Within r²SCAN+rVV10, AgCu₃In₄Te₈ (space group #1) is found to have an electrons per atom (filled shells, In 5p) of 1.7, an electrons per atom (filled shells, Te 5s) of 1.7, a band centre from the valence band top (filled shells, Te 5s) of -11.61 eV, an electrons per atom (filled shells, Te 5p) of 4.5 and a band centre from the valence band top (filled shells, Te 5p) of -3.13 eV. Within r²SCAN+rVV10 shifted to the HSE06 gap, C₁₅H₁₀N₂S (space group #2) is found to have a refractive index at 589 nm (at 16° from a) of 1.62, a refractive index at 589 nm (at 12° from c) of 2.09 and a refractive index at 589 nm (at 12° from b) of 2.34. Zr₂Fe (space group #62) was studied in r2SCAN, where its electrons per atom (filled shells, Zr 4d) equals 3.2, its band centre from the Fermi level (filled shells, Zr 4d) equals -1.70 eV, its electrons per atom (filled shells, Fe 3d) equals 6.8 and its band centre from the Fermi level (filled shells, Fe 3d) equals -1.91 eV. Within r2SCAN, Ag₂HfSn (space group #123) is found to have a reflectance (450 nm) of 46 %, a reflectance (550 nm) of 50 %, a reflectance (633 nm) of 45 % and a reflectance (650 nm) of 45 %.